Calculated properties

formula, symmetry, case, method, remark, result, lab value
Al2GeSe (110) surface, I-42d, 8.1 Å film, r2SCAN+rVV10, -, VBM depth below vacuum 5.21 eV, -
Cd7HgSe7Te, P3m1, -, MACE-MPA-0 (machine-learned potential), -, elastic constant C44 11.38 GPa; Poisson's ratio (Voigt–Reuss–Hill average) 0.346, -
HfZr2Co3 (10-10) surface, P-3m1, 3.8 Å film, PBEsol, doubtful, net spin moment 0.00 μ_B/atom, -
Zr3C, -, "(11-20)-oriented film, about 8 Å thick, with Ti for the outermost Zr", PBEsol, -, N(E) within ~0.2 eV of EF 1.157 states/eV per atom, -
Ta2RuCN2, Pm, -, EV93, -, N(E) within ~0.4 eV of EF 0.496 states/eV per atom, -
Co2AlSi, -, "(110)-oriented film, about 8 Å thick (on the ordered crystal's own axes), with In for the outermost Al", vdW-DF-C09, doubtful: the smearing may have much effect on the result, net spin moment 0.06 μ_B/atom, -
Sc2Mn3Zn2Cd2, Fmm2, -, AM05, -, N(E) within ~0.4 eV of EF 0.837 states/eV per atom, -
NaLiCuF6 (11-20) surface, P312, 7.5 Å film, PBEsol, doubtful: this method may have relaxed the cell to another structure than the given one, net spin moment 0.12 μ_B/atom, -
ordered Ta0.2Nb0.8C, R-3m, "neutral V_{Nb} (site 1 of 2), 40-atom cell", r2SCAN, -, N(E) within ~0.4 eV of EF 0.304 states/eV per atom, -
2H-TaS2, P63/mmc, -, LDA, -, N(E) within ~0.4 eV of EF 0.639 states/eV per atom, -
radium oxide (11-20) surface, P63/mmc, 15.5 Å film, r2SCAN, -, surface energy per unit area 0.57 J m⁻², -
Co8Pt3, C2/m, -, r2SCAN, -, ρ_calc 13.06 g/cm^3; mean nearest-neighbour distance 2.549 Å; lattice parameter along the a axis 8.158 Å; cell length b 3.668 Å; c 9.328 Å; conventional-cell β 105.6 °, -
platinum(II) sulfide, P42/m, -, B1WC, -, calculated maximum gap around the Fermi energy 1.186 eV; calculated ε(lowest unoccupied) − ε(highest occupied) 1.186 eV, "PtS (tetragonal, B17, P42/mmc): band gap 0.64 eV (polycrystal, thermal gap, p-type)"
Ru4Ni (010) surface, Immm, 7.4 Å film, HSE06, -, calculated band gap Eg 0.00 eV, -
MgCd2Zn5O8, Pm, "neutral V_{Zn} (site 2 of 5), 32-atom cell, from the pure elements", r2SCAN, -, defect formation enthalpy ΔHf 5.92 eV, -
C15 TaV2, Fd-3m, "Li_{V}, 1 in 16", HSE06, -, ΔE_sub 1.94 eV, -
Bi3TeSe3, P21/m, "(010) surface, 8.1 Å film", HISS, -, calculated band gap Eg 1.00 eV, -
SrSnS3 (11-20) surface, R-3, 10.2 Å film, MS0, doubtful: it includes the strain energy of another functional's geometry, surface energy per unit area 0.36 J m⁻², -
NbW4S10, Cm, "neutral V_{S} (site 6 of 10), 30-atom cell, from the pure elements", r2SCAN+D3(BJ), -, defect formation enthalpy ΔHf 3.44 eV, -
Nb2Co (101) surface, I4/mcm, 9.6 Å film, r2SCAN, -, surface energy per unit area 2.73 J m⁻², -
TaRhAl2, P4/mmm, "(110) surface, 4.1 Å film", PBEsol, -, surface energy per unit area 2.06 J m⁻², -
PbSn2ZnS4, Cm, "neutral V_{S} (site 4 of 4), 32-atom cell", DSH, -, calculated maximum gap around the Fermi energy 1.231 eV; calculated ε(lowest unoccupied) − ε(highest occupied) 1.231 eV, -
Zr2TiPd4Sb4, I-42m, -, r2SCAN, -, hole conductivity effective mass (directional harmonic mean) 0.571 m0; formation energy referenced to the I-42m phases of Zr3Pd4Sb4 and Ti3Pd4Sb4 6.169 meV atom⁻¹, -
Pd7Te, Fm-3m, "neutral Pd_{Te}, 32-atom cell", PBEsol, -, N(E) within ~0.4 eV of EF 1.364 states/eV per atom, -